Q: What does r2SCAN meta-GGA give for Si: the Si(001) surface with 4 O and 1 H added, structure ec4d06?
A: The E$_{rel}$ (start = 0) is -7.71 eV.